## ZrTi3O8 (space group Cm)
DFT-PBEsol results
atomic volume: 12.6 Å3/atom

## AuPt (space group P6̄m2, #187), -0.5% [0001] uniaxial strain
MS2 results
atomic volume: 15.8 Å3/atom